DFT results

Calculations on S_F (next to 2 Co and 1 Mn) in orthorhombic MnCoF4 in Cmm2 (1 out of 16) with PBE yield a lattice constant a of 6.819 Å, a lattice constant b of 6.966 Å, a lattice constant c of 3.290 Å, a mean distance from the doped site to its 3 nearest neighbours of 2.182 Å and a change in volume per atom of 2.171 %. With MACE-MPA-0 (machine-learned potential), we obtain for neutral V_Ta in orthorhombic TaWC2 in Pmm2 (vs. pure elements, 32 atoms/cell) a defect formation energy of 4.62 eV. With r2SCAN, we obtain for neutral v_Nb in rhombohedral NbVC2 in R-3m (28-atom host supercell) a density of states within about 0.4 eV of the Fermi level of 0.368 states/eV per atom. With PBEsol, we obtain for monoclinic silica (010) in Cc (13.2 Å thick film) (remark: doubtful: it includes the strain energy of another functional's geometry) a surface energy of 1.76 J/m². In the lab, SiO2 (phase not stated) shows a mean surface energy of 0.287 J/m² (surface free energy in vacuo). Calculations on hexagonal Ni3Sn (0001) (10.6 Å thick film) with PBEsol yield a work function of 4.82 eV. Calculations on the (11-20) surface of Sc3AlN4 in R-3m (4.7 Å film) with PBE yield a work function of 3.34 eV. Calculations on As_S in monoclinic barium disulfide in C2/c (25% As doping) with PBE (remark: doubtful) yield a net spin moment of the cell of 0.371 μB and a largest spin moment on one atom of 0.079 μB. With PBE+D3(BJ), we obtain for an atomically thin sheet of trigonal Ga2SeS in P3m1 (3-layer stack) a mean distance to the nearest neighbour of 2.409 Å, a height between the outermost atoms of 20.33 Å and a mean spacing of the layers of 7.807 Å. With r2SCAN, we obtain for Hf_Zr in monoclinic ZrNb2CN2 in C2/m (1 out of 5) a lattice constant a of 5.529 Å, a lattice constant b of 9.488 Å, a lattice constant c of 3.197 Å, a mean distance from the doped site to its 6 nearest neighbours of 2.240 Å and a change in volume per atom of -0.292 %. With LDA, we obtain for the (110) surface of MnNi2Al in Fm-3m (6.1 Å film) a net moment of 0.99 μB per atom. With rev-vdW-DF2, we obtain for GeBrI in P3m1 a lattice constant a of 4.135 Å and a lattice constant c of 6.561 Å. With LDA, we obtain for orthorhombic HfTiSi2 in Pmc2_1 a density of states within about 0.2 eV of the Fermi level of 0.293 states/eV per atom. Calculations on an atomically thin sheet of tetragonal MoOS in P4/nmm (1 monolayer) with LDA yield an energy of formation of -1.08 eV per atom. Calculations on D019 NbCo3 (10-10) (9.0 Å thick film) with PBEsol yield a density of states within about 0.2 eV of the Fermi level of 1.497 states/eV per atom. With r2SCAN+rVV10, we obtain for alpha-Sr2VO4 (001) (18.9 Å thick film) a work function of 2.01 eV. With r2SCAN, we obtain for a neutral B vacancy (site 1 of 3) in YB4 in P4/mbm (40-atom cell) a density of states within about 0.4 eV of the Fermi level of 0.164 states/eV per atom. Calculations on a neutral Ta vacancy in ZrTa2C3 in P-3m1 (24-atom cell, from the pure elements) with r2SCAN (remark: doubtful: it includes the strain energy of another functional's geometry) yield a defect formation energy of 5.47 eV. With PBEsol, we obtain for I_S in a sheet of In6TeSe3S2 (1 out of 6) a lattice constant a of 7.001 Å, a height between the outermost atoms of 5.639 Å, a mean distance from the doped site to its 3 nearest neighbours of 2.991 Å and a change in area per atom of 2.434 %. Calculations on a neutral P interstitial in wurtzite AlP in P63mc (36-atom cell) with PBE (remark: doubtful) yield a net spin moment of the cell of 0.499 μB and a largest spin moment on one atom of 0.069 μB. With PBE+D3(BJ), we obtain for Sn substituting for As (site 4 of 5) in Al7P2As5 in R3m (1 in 15) (remark: doubtful: the moment doesn't fit the electron count, so bands are partly filled on this k-mesh) a net spin moment of the cell of 0.556 μB and a largest spin moment on one atom of 0.167 μB. Calculations on the (001) surface of cotunnite-type SrH2 in Pnma (18.0 Å film) with PBEsol yield a surface energy of 0.62 J/m². With r2SCAN+rVV10+SOC, we obtain for orthorhombic Hf2CSi (100) in Pmn2_1 (6.4 Å thick film) (remark: doubtful: it includes the strain energy of another functional's geometry) a surface energy of 2.31 J/m². With LDA, we obtain for tetragonal CuCoAl2 (110) in P4/mmm (6.0 Å thick film) a mean distance to the nearest neighbour of 2.424 Å, a distance between the film's outermost nuclei of 4.164 Å and a shortest distance between two atoms of 2.348 Å. Calculations on an atomically thin sheet of 2H-tin disulfide (1 monolayer) with LDA yield an ionization potential of 6.92 eV. Experiment gives SnS2 (P-3m1) an ionisation energy of 6.54 eV. Calculations on neutral V_W in hexagonal TaWS4 in P-6m2 (vs. pure elements, 24 atoms/cell) with PBE (remark: doubtful: it includes the strain energy of another functional's geometry) yield a defect formation energy of 6.07 eV. With HSE03, we obtain for ZnSnPAs in Cc a calculated smallest direct gap of 0.810 eV. Calculations on F_O (site 6 of 6) in monoclinic La3YO6 in Pm (16.7% F doping) with r2SCAN (remark: doubtful: the result may have an error that comes from the set-up or the analysis) yield a mean distance from the doped site to its 12 nearest neighbours of 2.880 Å. Calculations on neutral Co_Si in orthorhombic Co2NiRuSi8 in Fmmm (24-atom host supercell) with PBEsol yield a density of states within about 0.4 eV of the Fermi level of 0.428 states/eV per atom, a spin polarisation near the Fermi level of -1.75 %, a net spin moment of the cell of 0.346 μB and a largest spin moment on one atom of 0.331 μB. Calculations on tetragonal Fe5Co4Ni in P4/mmm with PET-OMat-S (machine-learned potential) yield a shear modulus (Hill average) of 54.18 GPa, a Young's modulus (Hill average) of 146.8 GPa, an elastic constant C11 of 191.3 GPa, an elastic constant C12 of 161.2 GPa, an elastic constant C13 of 156.0 GPa and an elastic constant C33 of 185.7 GPa. Calculations on ScAlN2 in Pmmn with LDA yield a density of 4.338 g/cm³, a mean distance to the nearest neighbour of 2.059 Å, a lattice constant a of 2.980 Å, a lattice constant b of 4.321 Å, a lattice constant c of 5.941 Å and a mean distance from Al to its 6 nearest neighbours of 2.079 Å. Calculations on B_N (next to 4 Nb and 2 Ta) in orthorhombic TaNbN2 in Imm2 (25% B doping) with AM05 yield a density of states within about 0.4 eV of the Fermi level of 0.550 states/eV per atom. Calculations on rhombohedral ZnSiCS in R3m with PBEsol+D3(BJ) yield a calculated band gap of 0.81 eV.